Q: What does PW91 give for Ca2Ti2O5S [Amm2]?
A: The hole mass (harmonic mean over directions) is 0.929 m_e.